DD-PBE0 predicts that F_i in a-In-Zn-O (In:Zn = 1:2) (site of a threefold-coordinated fluoride anion at charge -1, F bound to In at 2.21 and 2.26 Å and Zn at 2.28 Å, EF at the bottom of the conduction band, ½F2 reference) (remark: a learned potential made the glass; not checked against measurements; one site in one model) has a formation energy at charge -1 of -3.09 eV.

B3LYP-D4/C-PCM gives the second transition state in the aqueous cleavage of the In-As bond of In(OH)2(H2O)-AsH2 (a cluster model of InAs) by acetic acid (3 further explicit waters, etchant at 1 mol/L, a path on which the metal first binds the new group; at this point: In-O forms and H transfer) an In-As bond distance (bond to the leaving group) of 2.592 Å, a magnitude of the imaginary wavenumber of 918 cm⁻¹, a r(In–O, forming) of 2.662 Å and an entering group–reaction centre–leaving group angle of 94 deg.

r2SCAN+rVV10 gives a surface Ru atom (bonded to 9 Ru, and to Cl of the adsorbate; level with the adsorbate-free surface's top heavy atom; one of 3 alike) beside reacted HfCp2Cl2 (split into C10H10ClHf (on Ru) and Cl (on Ru)) on Ru(0001) (clean surface) (coverage 0.99 × 10¹⁴ cm⁻²) (remark: other products may be lower) a smallest bond length d(Ru–Ru) of 2.56 Å, a max. Ru-Ru bond distance of 2.75 Å and a Ru–Cl bond length to the adsorbate of 2.50 Å.

PBE0-D3(BJ) gives the gas-phase reaction SnCl3 → SnCl2 + Cl a r(Sn-Cl), leaving ligand, reactant geometry of 2.332 Å, a summed Wiberg-Mayer bond order to the departing ligand of 0.89, a relaxed bond stiffness (inverse compliance) of the bond being cleaved of 207 N/m, a q_Bader(leaving ligand) in the reactant of -0.53 e and a ΔE_elec for dissociation into unrelaxed fragments of 200 kJ mol⁻¹.

transition-state theory on rev-vdW-DF2//r2SCAN+rVV10 gives the reaction HfI4 → HfI3* + I* at a full inhibitor layer of butanethiol (bound by BuSH → C4H9S* + ½ H2; 6.1 per nm²) on bare Cu(111) slab (1.48 nm² slab cell, gas phase at 10 Pa) (remark: not checked against measurements; a higher saddle may lie on the way; an inhibitor lifts off the surface, over an unknown barrier; an unconfirmed saddle; includes a rearrangement of the surface; the inhibitors move aside, over an unknown barrier; with estimated vibrations) an Arrhenius activation energy for reaction from the adsorbed state (250 °C) of 2.05 eV, a log10 of the rate constant from the adsorbed state in s⁻¹ at 250 °C of -7.0 and a log10 of the reactive sticking probability at 250 °C of -22.2.

DD-RSH-CAM gives H in an interstitial position (H_{i}) in monoclinic HfZrO4 [#4] (alloy with an ordered atomic arrangement) (remark: a lower state may be missing; the carriers may be the host's own; this method missed its lab check) an E(−/+) - E_VBM of 4.72 eV and an E_CBM - E(−/+) of 2.02 eV.

HSE06 on r2SCAN geometries predicts that heavily Ta-doped In2O3 (Ia-3) with 3.12% substitution on the In sublattice (9.5×10²⁰ cm⁻³) (neutral dopant in a periodic supercell, site coordinated by 6 O, undoped r2SCAN lattice parameters, site symmetry 2, without SOC) (remark: not checked against measurements; another form is close in energy, and other methods may prefer it) has a mean energy of the second-lowest Ta d level in the conduction band (above the valence band edge) of 5.86 eV, a bottom of the second-lowest Ta d level in the conduction band (above the valence band edge) of 5.83 eV, a top of the second-lowest Ta d level in the conduction band (above the valence band edge) of 5.88 eV, a filling of the second-lowest Ta d level in the conduction band of 0.0 % and a share on Ta of the second-lowest Ta d level in the conduction band of 40 %.

LDA on r2SCAN geometries gives the (111) antiphase boundary in cubic Cu3Pt [#221] (displacement vector 1/2[1-10]) (remark: the same calculation in r2SCAN missed its lab check) a planar fault energy of 59.6 mJ/m².

CCSD(T)//ωB97X-D3(BJ) gives gaseous Ni(OMe) (name: methoxonickel) (remark: not checked against measurements; spin-contaminated) a first vertical ionization energy of 7.99 eV, an IE_ad of 7.83 eV and a VEA of 1.14 eV.

B2GP-PLYP-D3(BJ)//ωB97X-D3(BJ) gives gaseous SiMe2(OH)2 (name: dihydroxydimethylsilane) (remark: not checked against measurements) a first vertical ionization energy of 10.59 eV and an IE_ad of 9.52 eV.

scalar-relativistic r2SCAN gives the Mn + Ta system (two neutral atoms in free space) (energetically lowest electronic state obtained) a highest occupied one-electron energy level at an internuclear separation of 0.3 Å of -5.51 eV, a highest occupied one-electron energy level at an internuclear separation of 0.35 Å of -5.52 eV, a highest occupied one-electron energy level at an internuclear separation of 0.4 Å of -5.10 eV, a highest occupied one-electron energy level at an internuclear separation of 0.45 Å of -3.67 eV, a highest occupied one-electron energy level at an internuclear separation of 0.5 Å of -3.52 eV and a highest occupied one-electron energy level at an internuclear separation of 0.6 Å of -3.16 eV.

ωB97X-D3(BJ) gives gaseous MoClI (name: chloroiodomolybdenum) a Mo–Cl separation of 2.263 Å, a Mo–I separation of 2.579 Å and a Cl–Mo–I angle of 129 deg.